Calculated properties

| Crystal | Symmetry | System | experimental value | Functional | Remark | Result |
|---|---|---|---|---|---|---|
| RuIrGe2 | P4/mmm | - | - | hybrid DFT (HSE06) | - | D(E) averaged from about 0.2 eV below to about 0.2 eV above E_F 0.433 states/eV per atom; avg. Fermi velocity v_F 5.744 10⁵ m/s |
| tetragonal ordered LaIn0.5Al0.5 | P4/mmm, #123 | - | - | DFT (PBEsol) | - | minimum optical phonon frequency ω_min at the Γ point (imaginary modes negative) 81.14 1/cm |
| NiAs-type MgSe | - | -1.5% (0001) biaxial strain | - | PET-OMAD-S+D3(BJ) (machine-learned potential) | - | average volume per atom 19.0 Å³ per atom |
| CaY2O4 | Fd-3m | - | - | DFT (r2SCAN) | - | crystallographic density D_x 4.232 g/cc; mean nearest-neighbour distance 2.284 Å; unit-cell parameter a 9.601 Å; mean Ca–neighbor distance (4 nearest neighbors) 2.295 Å |
| Mg2Al2S3Te2 | P-3m1 | at 4.5 GPa | - | rVV10 | - | minimum optical phonon frequency ω_min at the Γ point (imaginary modes negative) 39.66 1/cm |
| hexagonal BaCdHP | P6_3mc, #186 | at the lattice parameters of BaCaPH | - | DFT (r2SCAN) | - | mean nearest-neighbour distance 2.385 Å; mean distance between the Cd site and its first-shell neighbors 1.902 Å |
| tetragonal As2Mg | I4_122, #98 | sheared by +3.6% between the [110] and [001] axes | - | hybrid DFT (HSE06) | - | computed E_g (direct) 1.492 eV |
| tetragonal In2LaZn | P4/mmm, #123 | - | - | DFT (r2SCAN) | - | crystallographic density D_x 7.124 g/cc; mean nearest-neighbour distance 3.278 Å; unit-cell parameter a 4.636 Å; lattice constant c 4.705 Å; average distance from the La site to its 12 nearest neighbors 3.295 Å |
| TaNbC2 | R3m | - | - | hybrid DFT (HSE06) | - | formation energy from the elements -0.68 eV atom⁻¹ |
| monoclinic Mg6SSe5 | C2/m, #12 | - | - | PET-OMAD-S (machine-learned potential) | - | formation energy from the elements -1.30 eV atom⁻¹ |
| Zr2InN | R3m | - | - | MACE-MPA-0 (machine-learned potential) | - | formation energy from the elements -1.07 eV atom⁻¹ |
| TiV2S4Se2 | P-3m1 | on the lattice of TiSn2S4Se2 | - | r2SCAN+rVV10 | without LO-TO splitting | maximum zone-center phonon frequency (no LO-TO splitting) 322 1/cm |
| Ta4AlW5 | P4/mmm | - | - | hybrid DFT (HSE06) | - | minimum optical phonon frequency ω_min at the Γ point (imaginary modes negative) 41.15 1/cm |
| tetragonal Au4BiCd2Sb2Sn3 | I-42m, #121 | - | - | DFT (r2SCAN) | - | minimum optical phonon frequency ω_min at the Γ point (imaginary modes negative) 29.58 1/cm |
| tetragonal CaSnTe2 | P4/mmm, #123 | - | - | hybrid DFT (HSE06) | - | computed band gap 0.65 eV |
| orthorhombic IrSiY2 | Amm2, #38 | +1% axial strain in the [001] direction | - | HISS | - | D(E) averaged from about 0.2 eV below to about 0.2 eV above E_F 0.428 states/eV per atom; avg. Fermi velocity v_F 4.104 10⁵ m/s; strain energy 0.603 meV atom⁻¹; applied uniaxial stress (σ > 0 for tension) 0.857 GPa |
| cotunnite-type CaF2 | - | - | CaF2 (fluorite, Fm-3m): smallest direct gap = 11.7 eV (single crystal, Γ15-Γ1 interband transition, above exciton peak, reflection spectra) | r2SCAN+D3(BJ) | - | computed E_g (direct) 8.542 eV |
| rhombohedral CdIn2O6Si | R3, #146 | +2.25% (0001) biaxial strain | - | DFT (PBEsol) | - | strain energy 13.43 meV atom⁻¹; average of the two in-plane principal stresses (tension taken as positive) 8.198 GPa |
| tetragonal CdMgS4Zn2 | P-42m, #111 | -1% (001) biaxial strain | - | DFT-LDA | - | computed E_g (direct) 2.165 eV |
| monoclinic S3Zr | P2_1/m, #11 | +1.5% axial strain in the [100] direction | - | MACE-MPA-0+D3(BJ) (machine-learned potential) | - | average volume per atom 21.0 Å³ per atom |
| orthorhombic C3Si2Zr | Imm2, #44 | - | - | RPA@r2SCAN | - | formation energy from the elements -0.10 eV atom⁻¹ |
| YPt3P | P4mm | -2% biaxial strain in the (001) plane | - | DFT (r2SCAN) | - | average volume per atom 16.9 Å³ per atom |
| SrCa2PbTe3Se | Pm | - | - | hybrid DFT (HSE06) | doubtful: it includes the strain energy of another functional's geometry | mixing energy relative to SrCa2PbTe4 and SrCa2PbSe4 in the P2/m structure 20.02 meV atom⁻¹ |
| orthorhombic Hf2O6PbSr | Imm2, #44 | at the lattice parameters of BaPbHf2O6 | - | hybrid DFT (HSE06) | - | computed band gap 4.76 eV |